Computed values

Within DFT (PBEsol), Cd4MgSeTe4 (R3m) is found to have a K_0 of 42 GPa. FrKTiCl6 (F-43m) was studied in PET-MAD-S 1.6 (machine-learned potential), where its K_0 equals 17 GPa. Mg2PbSiAs4 (I-4) was studied in HSE06 hybrid DFT, where its K_0 equals 55 GPa. In experiments on Zr2InC (MAX phase, P63/mmc), the bulk modulus is 127 GPa. Zr2InC (R-3m) was studied in MACE-MPA-0 (machine-learned potential), where its K_0 equals 111 GPa. Within HSE06 hybrid DFT, RuPtAl2 (P4/mmm) is found to have a K_0 of 225 GPa. Within EAM (force field), Co2PdPt5 (I4/mmm) is found to have a K_0 of 279 GPa. Within DFT (PBEsol), PdHgF6 (R-3) is found to have a K_0 of 27 GPa. B2 ScPd was studied in DFT (PBEsol), where its K_0 equals 124 GPa. Al4P2AsSb (P-4m2) was studied in PET-OMat-S (machine-learned potential), where its K_0 equals 68 GPa. Within DFT (PBEsol), CuAgB2S2Se2 (C2) is found to have a K_0 of 103 GPa. Within MACE-MPA-0 (machine-learned potential), CsYIn2I4Br2 (P1) is found to have a K_0 of 8 GPa. Within DFT (PBEsol), TaV2N3 (P31m) is found to have a K_0 of 250 GPa.